- MgZn2S2Se (I-4m2), sheared by +2.25% between the [110] and [001] axes: PBE0 calculated E_g^dir 3.740 eV, E(ε) − E(0) 1.327 meV per atom, shear stress 0.861 GPa
- GaAlAsN (P3m1): hybrid DFT (HSE06) density of electronic states g(E) within roughly 0.2 eV on either side of the Fermi level 0.053 states/eV per atom
- SrFeIrSe6 (P312): hybrid DFT (HSE06) (remark: doubtful) elastic stiffness constant C44 15.02 GPa, polycrystalline Poisson's ratio ν (Hill average) 0.340, longitudinal sound velocity v_l (polycrystalline) 3.865 km/s, aggregate shear-wave velocity V_S 1.904 km/s, θ_D from elastic constants 220.8 K
- Bi2AsN (P4/mmm), on the lattice of Y2AsN: DFT (PBEsol) (remark: without LO-TO splitting) highest optical phonon frequency at Γ 198 cm^-1
- Ge3BiGaTe6 (R3m): rVV10 cell volume per atom 31 A^3/atom
- MnGaSn (I4mm), under biaxial strain of +1.5% in the (001) plane, other dimensions fixed: LDA (VWN) net magnetic moment μ 0.0 Bohr magnetons per atom
- La2PBr2 (C2/m): r2SCAN+SOC density of electronic states g(E) within roughly 0.4 eV on either side of the Fermi level 0.317 states/eV per atom
- K2NaLiTe2 (P-4m2): DFT (PBEsol) min. optical phonon freq. at Γ (imag. as negative) 55.82 cm^-1, average high-frequency dielectric constant 4.454, mean phonon thermal conductivity κ_ph at a temperature of 300 K 1.128 W/(m·K), 300 K lattice thermal conductivity (LTC) transverse to the c axis 1.198 W/(m·K), lattice thermal conductivity in the c direction at 300 K 0.990 W/(m·K), isotropic average of the lattice thermal conductivity tensor at 300 K in the absence of isotopic disorder 1.137 W/(m·K)
- HgZn3Se4 (P-43m): hybrid DFT (HSE06) calculated E_g^dir 1.566 eV
- wurtzite ZnTe (P63mc), +1.5% uniaxial strain along [11-20], other dimensions held: PET-OMat-S (machine-learned potential) E(ε) − E(0) 1.426 meV per atom, uniaxial tensile stress (negative in compression) 1.021 GPa
- Fe6ZnGe (P4/mmm), under biaxial strain of +1.6% in the (001) plane, other dimensions fixed: PBEsol+SOC density of electronic states g(E) within roughly 0.2 eV on either side of the Fermi level 0.506 states/eV per atom, largest single-site spin moment (m_max) 2.475 Bohr magnetons, maximum magnitude of the site-projected orbital moment 0.065 Bohr magnetons
- tungsten diarsenide (WAs2) (C2/m), +1% strain applied along the [010] axis: PET-OMat-S (machine-learned potential) E(ε) − E(0) 0.767 meV per atom, uniaxial tensile stress (negative in compression) 1.354 GPa
- Al2NP (Pmc21), -1.5% strain applied along the [010] axis: DFT (r2SCAN) cell parameter a 3.483 Å, cell length b 5.950 Å, unit-cell parameter c 5.636 Å, D_calc 2.813 g/cc, average distance from each atom to its closest neighbor 2.021 Å, smallest first-neighbour distance of nitrogen 1.906 Å
- InAl4Sb5 (Imm2): hybrid DFT (HSE06) calculated band gap 1.6 eV
- CdGa2SnO6 (P-3m1): SevenNet-l3i5+D3(BJ) (machine-learned potential) E_form -1.6 eV/atom
- strontium metatantalate (SrTa2O6) (C2/m), sheared by +1.2% between the [100] and [010] axes: DFT (r2SCAN) average distance from each atom to its closest neighbor 1.945 Å, smallest first-neighbour distance of tantalum 1.818 Å, distance from tantalum to the furthest atom in its first coordination sphere 2.222 Å
- strontium orthogermanate (Sr2GeO4) (I4/mmm): SevenNet-0 (machine-learned potential) cell volume per atom 14 A^3/atom
- Zr5AlC2 (P-6m2): hybrid DFT (HSE06) (remark: doubtful: it includes the strain energy of another functional's geometry) E_form -0.7 eV/atom
- BeAuVO4 (I-4): SevenNet-l3i5 (machine-learned potential) cell volume per atom 14 A^3/atom
- zirconium diphosphide (ZrP2) (P6/mmm), keeping the ZrGa2 lattice: DFT (r2SCAN) density of electronic states g(E) within roughly 0.2 eV on either side of the Fermi level 0.500 states/eV per atom, avg. Fermi velocity v_F 7.939 10⁵ m/s
- InSn (P-1): hybrid DFT (HSE06) density of electronic states g(E) within roughly 0.2 eV on either side of the Fermi level 0.434 states/eV per atom, avg. Fermi velocity v_F 13.79 10⁵ m/s
- BeHg2Te3 (Cmc21): optB86b-vdW harmonic average of the effective mass of holes over crystal directions 0.110 m₀
- CdHg4SSe4 (Imm2): PET-OMAD-S (machine-learned potential) E_form -0.3 eV/atom
- RbTaOI2Br2 (C2): r2SCAN+D3(BJ) (remark: doubtful) harmonic average of the effective mass of holes over crystal directions 0.777 m₀
- Sn2Si2Ge (R3m), -1.6% strain applied along the [0001] axis: hybrid DFT (HSE06) E(ε) − E(0) 2.813 meV per atom, uniaxial tensile stress (negative in compression) -2.127 GPa
- BaPb2SnTe4 (P4/mmm): r2SCAN+rVV10 average electron effective mass 0.15 m₀
- VFeCoGe (F-43m): PBEsol+SOC density of electronic states g(E) within roughly 0.2 eV on either side of the Fermi level 0.534 states/eV per atom, largest single-site spin moment (m_max) 1.032 Bohr magnetons, maximum magnitude of the site-projected orbital moment 0.027 Bohr magnetons
- VTiSiC3 (P3m1), external pressure of 6 GPa: HISS cell volume per atom 11 A^3/atom
- La3Ga2 (I4/mmm): DFT-LDA density of electronic states g(E) within roughly 0.2 eV on either side of the Fermi level 1.057 states/eV per atom
- alpha-aluminum, -1.2% strain applied along the [111] axis: MEAM (force field) E(ε) − E(0) 0.626 meV per atom, uniaxial tensile stress (negative in compression) -1.009 GPa
- ReMo2S5Te (Cm): HSE06+D3(BJ) cell volume per atom 17 A^3/atom
- Na2HgSnS4 (I-4): rev-vdW-DF2 cell volume per atom 28 A^3/atom